Simulation summary

| Formula | Space group | Functional | Remark | Highest-frequency Γ mode without LO–TO splitting [cm^-1] |
|---|---|---|---|---|
| ZrCl₃ (zirconium(III) chloride) | C2/m | r²SCAN+rVV10 | without LO-TO splitting | 348 |
| lutetium bismuth oxide LuBi₃O₆ | R-3 | r2SCAN meta-GGA | without LO-TO splitting | 628 |
| MnGa₄ intermetallic | Im-3m | r2SCAN meta-GGA | without LO-TO splitting | 341 |
| palladium zinc selenide Pd₅ZnSe | P4/mmm | r2SCAN meta-GGA | without LO-TO splitting | 219 |
| orthorhombic calcium zirconium trioxide | - | r2SCAN meta-GGA | without LO-TO splitting | 769 |
| Ag2SbSeS2 | Cmc21 | r²SCAN+rVV10 | has imaginary modes; without LO-TO splitting | 317 |
| barium strontium titanium oxide BaSr₇Ti₈O₂₄ | Pm-3m | r2SCAN meta-GGA | has imaginary modes; without LO-TO splitting | 830 |
| NiGa2Se4 | P-3m1 | r²SCAN+rVV10 | without LO-TO splitting | 316 |
| MnPt₄ intermetallic | I4/m | r2SCAN meta-GGA | without LO-TO splitting | 198 |
| Hf₆ON | R-3 | r2SCAN meta-GGA | without LO-TO splitting | 534 |
| (H3O)Al(H5O2)F5·2H2O | Pc | r²SCAN+rVV10 | without LO-TO splitting | 3490 |
| La₃CuSiS₇ | P6₃ | r2SCAN meta-GGA | without LO-TO splitting | 546 |
| SrLaSbTe | R3m | r²SCAN+rVV10 | without LO-TO splitting | 146 |
| barium vanadium oxide Ba₂VO₄ | I4/mmm | r²SCAN+U | has imaginary modes; without LO-TO splitting | 566 |
| C₆H₄Cl₂N₂Ni | Pnma | r²SCAN+rVV10 | has imaginary modes; without LO-TO splitting | 3218 |
| TeS | P212121 | r²SCAN+rVV10 | without LO-TO splitting | 344 |